DFT results

When Mo₃ReS₆Se₂ (space group P6̄m2, hexagonal) (uniaxial strain ε = +1% along [11̄00]) is calculated with PBE+D3(BJ), the a is 3.214 angstrom, the c lattice constant is 24.27 angstrom, the calculated density is 6.347 g/cm^3, the mean nearest-neighbour (NN) spacing is 2.419 angstrom, the smallest first-neighbour distance of rhenium is 2.387 angstrom and the distance from Re to its farthest first-shell neighbor is 2.391 angstrom. We ran DFT (PBEsol) on ordered SrCl₀.₄Br₁.₆ (space group P4/n, tetragonal) and found that its a is 11.35 angstrom, its c lattice constant is 6.930 angstrom, its calculated density is 4.268 g/cm^3 and its mean nearest-neighbour (NN) spacing is 3.031 angstrom. We ran PBE+D3(BJ) on SnPt2Se6 (space group P-3m1) (+2% uniaxial strain along [0001]) and found that its a is 3.784 angstrom, its c lattice constant is 15.92 angstrom, its calculated density is 8.264 g/cm^3, its mean nearest-neighbour (NN) spacing is 2.593 angstrom, its smallest first-neighbour distance of platinum is 2.525 angstrom and its distance from Pt to its farthest first-shell neighbor is 2.535 angstrom. When La3MnBr3 (space group Pm-3m) (spins alternating (001) planes) is calculated with DFT (PBE), the a is 6.103 angstrom, the calculated density is 5.197 g/cm^3 and the mean nearest-neighbour (NN) spacing is 3.051 angstrom.